Simulation summary

r²SCAN+rVV10 run on Cd3(AsO4)2 (cadmium orthoarsenate) (space group P21/c) finished: calculated band-gap energy = 2.34 eV
Ziman's formula (on r²SCAN's electron-phonon coupling, with PBEsol's spin-orbit correction) run on Zr2CSb (space group P63/mmc) finished: phonon-limited TCR at 300 K (r2SCAN, including any SOC correction) = 0.382 % per K